First-principles data

Crystal & Symmetry & System & Theory & Conduction-band effective mass [mₑ] \\
\hline
AlInO$_{3}$ & R3 & (0001) in-plane biaxial strain of +2.25%, no out-of-plane cell relaxation & GLLB-SC & 0.34 \\